Simulation summary

AgZn2GaSe4 (No. 121) by G0W0 with spin-orbit coupling → calculated energy gap 1.91 eV
SrGeTeO6 (No. 149) by HSE06 hybrid DFT (remark: without LO-TO splitting) → highest optical phonon frequency at Γ 737 cm-1